Calculated properties

formula, symmetry, system, theory, result
tetragonal Mg2Pt9Ge (magnesium platinum germanide), P4/mmm, -, r2SCAN meta-GGA, Fermi-level density of states g(E_F) in the presence of SOC 0.75 per eV per atom
C10H4N2S2, P-1, -, r²SCAN+rVV10, magnitude of C_Q(S) 29.3 MHz; highest-frequency S NQR line 15.6 MHz
orthorhombic intermetallic BaAuZn2Ga, Imm2, -, r2SCAN meta-GGA, average Bader volume of Ba 26.0 Å3; average Bader volume of Au 26.6 Å3; average Bader volume of Zn 19.4 Å3; average Bader volume of Ga 20.8 Å3
orthorhombic intermetallic Ir2PtZn8, Cmmm, 193Ir Mössbauer spectroscopy, r2SCAN meta-GGA, Ir isomer shift relative to Ir metal 0.27 mm/s
tetragonal intermetallic Sc5Rh4Au, P4/mmm, -, r2SCAN meta-GGA, bulk modulus K 142 GPa
orthorhombic C5H11NO2, Pnma, -, r²SCAN+rVV10, N-site V_zz 0.059 ×10²¹ V/m²; N-site field-gradient asymmetry parameter 0.06; magnitude of C_Q(N) 0.029 MHz; highest-frequency N NQR line 0.022 MHz
Mg2AgAu4In, R-3m, -, r2SCAN meta-GGA, real part of the dielectric function at 633 nm -25; imaginary part of the dielectric function at 633 nm 22
tetragonal intermetallic Sc5Ag4Au, P4/mmm, -, r2SCAN meta-GGA, Fermi-level density of states g(E_F) in the presence of SOC 0.69 per eV per atom